Calculated properties

Crystal; Symmetry; Method; Mean atomic volume [A^3/atom]
Hf9V4S; P63/mmc; r2SCAN; 19